Within r2SCAN+rVV10//rev-vdW-DF2, CF2 adsorbed on Rh(111) (remark: the same calculation in rev-vdW-DF2 missed its lab check; the slab's lower magnetic state isn't used) is found to have a formation energy referenced to gas-phase HF, CH4 and H2 of 1.87 eV.